Simulation summary

crystal, symmetry, functional, magnitude of the In quadrupole coupling constant [MHz], highest pure quadrupole resonance frequency of indium [MHz]
KAu4In2, "I4/mcm, tetragonal", r²SCAN, 233, 37.5